Si3H8* → SiH3SiHSiH3* + H* on Br-precovered, Si-terminated tetragonal MoSi2(112) (6.5 Br/nm²) (1.24 nm² of surface per periodic cell) was studied in harmonic transition-state theory on optB88-vdW//rev-vdW-DF2 (remark: the same calculation in rev-vdW-DF2 missed its lab check on clean surfaces' barriers; the surface itself rearranges; the layer has a lower arrangement that the search missed; the layer rearranges into a higher form than its reference, and a lower one may exist), where its log10 of the forward rate constant in s⁻¹ at 200 °C equals -1.8, its log10 of the forward rate constant in s⁻¹ at 300 °C equals 0.5 and its log10 of the forward rate constant in s⁻¹ at 400 °C equals 2.2.

Within RPBE//r2SCAN+rVV10, the reaction Si3H8(g) → Si3H7* + H* (dissociative adsorption) at neighbouring atoms of two dimers in one row (bare Si and bare Si) on Si(001)-(2×1):H surface, apart from the reacting sites (cell cross-section 2.36 nm² parallel to the surface) (remark: r2SCAN+rVV10 missed its lab check on barriers) is found to have an activation energy from the adsorbed state of -0.10 eV, an E_TS relative to separated reactants of 0.18 eV, a reverse barrier of 2.12 eV and a ΔE‡_overall, largest rise from any state to a subsequent one of 0.28 eV.

Bi impurity in dititanium nitride in P4_2/mnm (element-rich limits at μ_i = μ_i(pure element) or where a vacancy formation energy reaches zero, other compounds neglected) was studied in PBEsol on r2SCAN geometries (remark: the same calculation in r2SCAN missed its lab check; this route is in doubt), where its activation energy for Ti-vacancy-mediated diffusion at equilibrium under Ti-rich conditions, referenced to the most stable site equals 4.34 eV and its equilibrium activation energy for diffusion by the Ti vacancy mechanism, relative to its most stable site (N-rich limit) equals 2.14 eV.

Within optB88-vdW//rev-vdW-DF2, the surface reaction Al(CH3)3(a) → Al(CH3)2(a) + CH3(a) on Al-terminated Al3Ti(110) with Ti preadsorbed at 17.9 atoms nm⁻² (1.4 nm² of surface per periodic cell) (remark: the same calculation in rev-vdW-DF2 missed its lab check on clean surfaces' barriers; the surface itself rearranges; the program warned about an electronic state; no saddle was found on the path) is found to have a top of the proposed energy profile, with the gas-phase reactant as the zero of energy of -3.06 eV.

the abstraction transition state of SiCl(CH3)3(g) + O(g) → SiCl(CH2)(CH3)2(g) + OH(g) (reaction path with spin multiplicity 3) was studied in ωB97X-D3(BJ), where its imaginary frequency magnitude equals 1564 cm^-1, its sum of Hirshfeld charges on the atoms of the first reactant equals 0.13 e and its sum of atomic spin populations over the first reactant equals 0.56.

Ir_Al in aluminium nitride (total spin moment of 1 μB in the -3 charge state and 0 μB in the -4 charge state) was studied in HISS (remark: an unsure charge correction; such barriers missed their lab check, and real ones can be far lower), where its ΔE_b for electron capture, q = -3 (classical, from potential energy curves along the configuration coordinate) equals 0.07 eV and its Marcus electron-capture barrier, q = -3 equals 0.07 eV.

Cu on Ti's site in rutile TiO2 in P42/mnm (net spin 2 μB at charge -1 and 1 μB at charge -2) was studied in HISS (remark: depends on the cell's size), where its generalized coordinate change ΔQ, charge states -1/-2 equals 1.85 amu^½ Å and its maximum ionic displacement between the -1 and -2 charge states equals 0.14 angstrom.

A Cl atom (bonded to 3 Pt of the surface) of the adsorbed product of the step MoOCl4 → MoOCl3* + Cl* on bare Pt(111) slab (coverage 0.94 × 10¹⁴ cm⁻²) was studied in RPBE ΔSCF on r2SCAN+rVV10 geometries (remark: not checked against measurements; the program warned about the relaxation's electronic state; the product may have lower forms), where its ΔBE(Cl 2p3/2) vs. Cl bonded to Mo in MoOCl4(g) (adsorbate-free surface work function Φ added) equals -1.66 eV.

Within r2SCAN ΔSCF on r2SCAN+rVV10 geometries, a C atom (in C9H21O3Ti; bonded to 3 H and C; one of 6 alike) of the adsorbed product of the step O-H* + Ti(OiPr)4 → O-Ti(OiPr)3* + iPrOH on hydroxylated β-Ga2O3(010) surface with 5.8 terminal and 5.8 bridging OH groups per nm² (coverage 0.73 × 10¹⁴ cm⁻²) (remark: its lab check passed, but had no case like this; the product may have lower forms) is found to have a binding energy E_b of the carbon 1s level with respect to the vacuum level of the surface without adsorbates (calibrated to one measured line) of 289.85 eV.

Within r2SCAN + T-matrix and Boltzmann transport, B on P's site in zinc-blende InP in F-43m (neutral, 2 unpaired electrons, 1e20 defects/cm³) (remark: this method missed its lab check; leaves out scattering by the defect's spin or reorientation; rough, as its electronic state depends on the k-points; sensitive to a small gap between the defect's levels) is found to have an average defect scattering rate of 0.5 THz phonons from the force-constant difference alone of 0.99 ns⁻¹, an average defect scattering rate of 1 THz phonons from the force-constant difference alone of 250 ns⁻¹, an average defect scattering rate of 1.5 THz phonons from the force-constant difference alone of 51 ns⁻¹, an average defect scattering rate of 2 THz phonons from the force-constant difference alone of 58 ns⁻¹ and an average defect scattering rate of 3 THz phonons from the force-constant difference alone of 52 ns⁻¹.

Within r2SCAN+rVV10 on rescaled rev-vdW-DF2 geometries, a layer of O atoms adsorbed on the (021) surface of ZrSi2 terminated by Si (axes c < a < b, 9.8 O atoms/nm²) (remark: the same calculation in rev-vdW-DF2 missed its lab check on pure metals) is found to have a per-O average adsorption energy relative to gaseous H2O minus gaseous H2, negative if exothermic of -1.42 eV.

monoclinic Hf0.5Zr0.5O2 (P21/c) alloyed with Sc and Mo at 12.5% and 6.25% of the metal sites, respectively (fully relaxed, single Hf13Zr13Sc4Mo2O64 SQS) was studied in DFT (LDA) (remark: not checked against measurements), where its calculated band gap (counting any defect levels) equals 1.73 eV.